DFT results

RPBE//r2SCAN+rVV10 gives the etch step (*O)2SiF2 + CF2(g) → (*O)SiF2-CF2-*O (CF2 inserting into the Si-O back bond) on α-quartz SiO2(0001) with 9.7 F per nm² (1.44 nm² cell) (remark: not checked against measurements) a pre-reaction adsorption energy (negative = favorable) of 0.11 eV and an energy change on forming the product from the separated reactants of 0.07 eV.
HSE06-D3(BJ)//r2SCAN+rVV10 gives the reaction SiCl2(g) + Cl* → SiCl3* (insertion in a surface bond) at a surface Si atom on chlorine-covered silicon (110) surface (1.25 nm² surface cell) (remark: not checked against measurements; includes the strain of a crowded layer) an adsorption energy prior to reaction, negative for binding of -0.43 eV and an E(product) − E(separated reactants) of -0.93 eV.